Calculated properties

Calculations on Cu3Te4 (space group C2/m) with r2SCAN yield a reflectivity for light of wavelength 450 nm of 41 %, a reflectivity for light of wavelength 550 nm of 77 %, a reflectivity for light of wavelength 633 nm of 81 % and a reflectivity for light of wavelength 650 nm of 81 %.